r²SCAN gives Ca5Cu2Zn (space group I4/mcm) a volume per atom of 27.7 Å³/atom.